First-principles data

## Nb3TiC2N2 (#156), +1% biaxial strain parallel to (0001)
PET-OMat-S (machine-learned potential) results
strain energy Es: 3.832 meV/atom
mean in-plane stress (negative in compression): 5.466 GPa

## cadmium germanium nitride (#160), +1% biaxial strain parallel to (0001)
PET-OMAD-S (machine-learned potential) results
strain energy Es: 1.640 meV/atom
mean in-plane stress (negative in compression): 1.983 GPa

## wurtzite zinc oxide, +3% biaxial strain parallel to (0001)
Tersoff (force field) results
strain energy Es: 14.57 meV/atom
mean in-plane stress (negative in compression): 6.503 GPa

## K3TaNb2O9 (potassium tantalum niobium oxide) (#8), -2% biaxial strain parallel to (100)
GGA-PBEsol results
strain energy Es: 11.30 meV/atom
mean in-plane stress (negative in compression): -7.315 GPa

## BaSrHf2O6 (barium strontium hafnium oxide) (#65), uniaxial strain ∥ [100]: +1.5%, transverse dimensions constant
GGA-PBEsol results
strain energy Es: 2.722 meV/atom
uniaxial stress (tension positive): 4.359 GPa

## Sb8Te9 (#166), uniaxial [11-20] strain of -1%
revPBE+D3(BJ) results
strain energy Es: 0.394 meV/atom
uniaxial stress (tension positive): -0.455 GPa

## CsCNS (Pnma), +3.6% shear strain between [010] and [001]
PET-OMAD-S+D3(BJ) (machine-learned potential) results
strain energy Es: 0.114 meV/atom
τ: 0.048 GPa

## TiSn2S6 (titanium tin sulfide) (#164), (0001) plane strained biaxially by +2.4%, remaining dimensions unchanged
PBE+D3(BJ) results
strain energy Es: 11.49 meV/atom
mean in-plane stress (negative in compression): 3.580 GPa

## TiNbN2 (titanium niobium nitride) (#12), uniaxial [100] strain of -0.8%
PET-OMAD-S (machine-learned potential) results
strain energy Es: 0.643 meV/atom
uniaxial stress (tension positive): -2.555 GPa

## InGaSe2 (indium gallium selenide), 2D form, biaxially strained in plane by +1%
GGA-PBEsol results
strain energy Es: 1.308 meV/atom
average in-plane stress σ2D (+ tensile, − compressive): 0.773 N/m

## BaPd5 intermetallic (#191), shear strain of +2.25% between the [11-20] and [1-100] directions
PET-MAD-S 1.6 (machine-learned potential) results
strain energy Es: 1.057 meV/atom
τ: 0.797 GPa

## SnGeSiN4 (#6), -0.5% biaxial strain parallel to (100)
SevenNet-l3i5 (machine-learned potential) results
strain energy Es: 0.474 meV/atom
mean in-plane stress (negative in compression): -1.123 GPa

## MnIrGa2 intermetallic (#123), uniaxial [100] strain of -1%
PET-OMat-S (machine-learned potential) results
strain energy Es: 0.718 meV/atom
uniaxial stress (tension positive): -1.694 GPa

## thenardite (sodium sulfate) (#70), (001) plane strained biaxially by +3%, remaining dimensions unchanged
r2SCAN meta-GGA results
strain energy Es: 6.008 meV/atom
mean in-plane stress (negative in compression): 2.725 GPa

## anatase TiO2 (I41/amd), +1.5% biaxial strain in the (100) plane
PET-OMAD-S (machine-learned potential) results
strain energy Es: 4.421 meV/atom
mean in-plane stress (negative in compression): 4.043 GPa

## Ga2AlAs3 (gallium aluminum arsenide) (#156), +1.6% biaxial strain parallel to (0001)
PET-OMAD-S+D3(BJ) (machine-learned potential) results
strain energy Es: 5.337 meV/atom
mean in-plane stress (negative in compression): 2.354 GPa